Calculated properties

| Formula | Symmetry | System | Functional | Mean distance from Pt to its 10 nearest neighbours [Å] |
|---|---|---|---|---|
| PtAu | Cmmm | (3,3) superlattice | PBEsol | 2.761 |